single Zr adatom at a triangular-microfacet step edge (B step) on the (0001) face of Hf
functional: RPBE
remark: the same calculation in r2SCAN+rVV10 missed its lab check on barriers
terrace migration energy for hopping, upper terrace: 0.048 eV
hopping activation energy along the base of the step: 0.089 eV
ES barrier for descent by hopping, E<sub>saddle</sub>(step) − E<sub>saddle</sub>(terrace): 1.361 eV
ΔE<sub>ES</sub> for the exchange mechanism, E<sub>TS</sub>(descent) − E<sub>TS</sub>(terrace): 0.110 eV

a single Co adatom at an A step (with a square microfacet) of Pd(111)
functional: r2SCAN+rVV10
remark: this method missed its lab check on barriers; the adatom is metastable, as it's lower once it enters or rearranges the surface; the slab's magnetism may be an artefact
terrace migration energy for hopping, upper terrace: 0.118 eV
hopping activation energy along the base of the step: 0.505 eV
barrier for adatom descent by rolling over the step edge, from the upper-edge site: 0.548 eV
ES barrier for descent by hopping, E<sub>saddle</sub>(step) − E<sub>saddle</sub>(terrace): 0.564 eV
descent saddle-point energy for the exchange mechanism, relative to the upper-edge adsorption site: 0.160 eV
ΔE<sub>ES</sub> for the exchange mechanism, E<sub>TS</sub>(descent) − E<sub>TS</sub>(terrace): 0.176 eV

a single Pt adatom at a B step (with a triangular microfacet) of Mg(0001)
functional: r2SCAN+rVV10
remark: this method missed its lab check on barriers; the adatom is metastable, as it's lower once it enters or rearranges the surface
terrace migration energy for hopping, upper terrace: 0.231 eV
hopping activation energy along the base of the step: 0.470 eV
barrier for adatom descent by rolling over the step edge, from the upper-edge site: 0.756 eV
ES barrier for descent by hopping, E<sub>saddle</sub>(step) − E<sub>saddle</sub>(terrace): 0.526 eV

single Ni adatom at a triangular-microfacet step edge (B step) on the (0001) face of Ru
functional: RPBE
remark: the same calculation in r2SCAN+rVV10 missed its lab check on barriers
terrace migration energy for hopping, upper terrace: 0.263 eV
hopping activation energy along the base of the step: 0.456 eV
barrier for adatom descent by rolling over the step edge, from the upper-edge site: 0.464 eV
ES barrier for descent by hopping, E<sub>saddle</sub>(step) − E<sub>saddle</sub>(terrace): 0.300 eV
descent saddle-point energy for the exchange mechanism, relative to the upper-edge adsorption site: 0.934 eV
ΔE<sub>ES</sub> for the exchange mechanism, E<sub>TS</sub>(descent) − E<sub>TS</sub>(terrace): 0.770 eV

single Al adatom at a close-packed step on vicinal Ni(100)
functional: RPBE
remark: the same calculation in r2SCAN+rVV10 missed its lab check on barriers
terrace migration energy for hopping, upper terrace: 0.622 eV
hopping activation energy along the base of the step: 0.404 eV
barrier for adatom descent by rolling over the step edge, from the upper-edge site: 0.846 eV
ES barrier for descent by hopping, E<sub>saddle</sub>(step) − E<sub>saddle</sub>(terrace): 0.302 eV
descent saddle-point energy for the exchange mechanism, relative to the upper-edge adsorption site: 0.635 eV
ΔE<sub>ES</sub> for the exchange mechanism, E<sub>TS</sub>(descent) − E<sub>TS</sub>(terrace): 0.091 eV

single Pd adatom at a close-packed step on vicinal Nb(110)
functional: RPBE
remark: the same calculation in r2SCAN+rVV10 missed its lab check on barriers; the slab's magnetism may be an artefact
terrace migration energy for hopping, upper terrace: 0.411 eV
hopping activation energy along the base of the step: 0.405 eV
barrier for adatom descent by rolling over the step edge, from the upper-edge site: 0.878 eV
ES barrier for descent by hopping, E<sub>saddle</sub>(step) − E<sub>saddle</sub>(terrace): 0.594 eV
descent saddle-point energy for the exchange mechanism, relative to the upper-edge adsorption site: 0.905 eV
ΔE<sub>ES</sub> for the exchange mechanism, E<sub>TS</sub>(descent) − E<sub>TS</sub>(terrace): 0.620 eV

single Nb adatom at a triangular-microfacet step edge (B step) on the (111) face of Pt
functional: r2SCAN+rVV10
remark: this method missed its lab check on barriers; the adatom is metastable, as it's lower once it enters or rearranges the surface; the slab's magnetism may be an artefact
terrace migration energy for hopping, upper terrace: 0.209 eV
hopping activation energy along the base of the step: 0.635 eV
barrier for adatom descent by rolling over the step edge, from the upper-edge site: 0.923 eV
ES barrier for descent by hopping, E<sub>saddle</sub>(step) − E<sub>saddle</sub>(terrace): 0.987 eV
descent saddle-point energy for the exchange mechanism, relative to the upper-edge adsorption site: 0.085 eV
ΔE<sub>ES</sub> for the exchange mechanism, E<sub>TS</sub>(descent) − E<sub>TS</sub>(terrace): 0.149 eV

single Ta adatom at a triangular-microfacet step edge (B step) on the (0001) face of Zn
functional: RPBE
remark: the same calculation in r2SCAN+rVV10 missed its lab check on barriers
terrace migration energy for hopping, upper terrace: 1.206 eV

single Ta adatom at a close-packed step of fcc Co(100)
functional: RPBE
remark: the same calculation in r2SCAN+rVV10 missed its lab check on barriers; the adatom is metastable, as it's lower once it enters or rearranges the surface
terrace migration energy for hopping, upper terrace: 0.754 eV
hopping activation energy along the base of the step: 0.294 eV
barrier for adatom descent by rolling over the step edge, from the upper-edge site: 1.432 eV
ES barrier for descent by hopping, E<sub>saddle</sub>(step) − E<sub>saddle</sub>(terrace): 0.824 eV
descent saddle-point energy for the exchange mechanism, relative to the upper-edge adsorption site: 0.545 eV
ΔE<sub>ES</sub> for the exchange mechanism, E<sub>TS</sub>(descent) − E<sub>TS</sub>(terrace): -0.063 eV

single In adatom at a square-microfacet (A-type) step on the Ir(111) surface
functional: DFT (PBEsol)
remark: the same calculation in r2SCAN+rVV10 missed its lab check on barriers
terrace migration energy for hopping, upper terrace: 0.064 eV
hopping activation energy along the base of the step: 0.515 eV
barrier for adatom descent by rolling over the step edge, from the upper-edge site: 0.021 eV
ES barrier for descent by hopping, E<sub>saddle</sub>(step) − E<sub>saddle</sub>(terrace): -0.032 eV

single Mo adatom at a square-microfacet (A-type) step on the Os(0001) surface
functional: DFT (PBEsol)
remark: the same calculation in r2SCAN+rVV10 missed its lab check on barriers
terrace migration energy for hopping, upper terrace: 0.681 eV
hopping activation energy along the base of the step: 1.493 eV
barrier for adatom descent by rolling over the step edge, from the upper-edge site: 1.210 eV
ES barrier for descent by hopping, E<sub>saddle</sub>(step) − E<sub>saddle</sub>(terrace): 0.541 eV
descent saddle-point energy for the exchange mechanism, relative to the upper-edge adsorption site: 1.042 eV
ΔE<sub>ES</sub> for the exchange mechanism, E<sub>TS</sub>(descent) − E<sub>TS</sub>(terrace): 0.373 eV

single Bi adatom at a close-packed step on vicinal Au(100)
functional: DFT (PBEsol)
remark: the same calculation in r2SCAN+rVV10 missed its lab check on barriers
terrace migration energy for hopping, upper terrace: 0.845 eV
hopping activation energy along the base of the step: 0.412 eV
barrier for adatom descent by rolling over the step edge, from the upper-edge site: 1.148 eV
ES barrier for descent by hopping, E<sub>saddle</sub>(step) − E<sub>saddle</sub>(terrace): 0.249 eV
descent saddle-point energy for the exchange mechanism, relative to the upper-edge adsorption site: 0.869 eV
ΔE<sub>ES</sub> for the exchange mechanism, E<sub>TS</sub>(descent) − E<sub>TS</sub>(terrace): -0.031 eV